r2SCAN run on tetragonal spinel LiZnNbO4 [P4322] (remark: of the electrons alone, at long wavelengths) finished: birefringence = 0.0442
r2SCAN run on BaTm2ZnO5 (barium thulium zinc oxide) [Pnma] (remark: of the electrons alone, at long wavelengths) finished: birefringence = 0.0169